CHOH on Ru(0001) precovered with C10H14 (p-cymene) at 0.6 per nm², 1.59 nm² cell, cymene: p-cymene
functional: rev-vdW-DF2
remark: an adsorbed state may be short-lived
shortest C–Ru bond length between adsorbate and surface: 2.06 Å
shortest O–Ru bond length between adsorbate and surface: 2.22 Å
intramolecular C–H bond length of the adsorbed species: 1.10 Å
intramolecular C–O bond length of the adsorbed species: 1.48 Å
intramolecular O–H bond length of the adsorbed species: 0.98 Å